Computed values

1. rock salt lutetium monosulfide (space group Fm-3m, #225), (001) facet, d_slab = 5.3 Å: PBEsol (remark: doubtful: the k-mesh, or the interpolation on it, may be too coarse) DOS near E_F (about ±0.2 eV) 0.365 states/eV per atom
2. LaCo2Ge2 (space group I4/mmm, #139), (101) facet, d_slab = 3.8 Å: r2SCAN DOS near E_F (about ±0.2 eV) 0.419 states/eV per atom
3. ZrTiGe2Si2 (space group C2, #5), (100) facet, d_slab = 8.7 Å: r2SCAN DOS near E_F (about ±0.2 eV) 0.416 states/eV per atom
4. AuNiSb2 (space group P-3m1, #164), (11-20) facet, d_slab = 4.2 Å: optB88-vdW (remark: doubtful) DOS near E_F (about ±0.2 eV) 0.580 states/eV per atom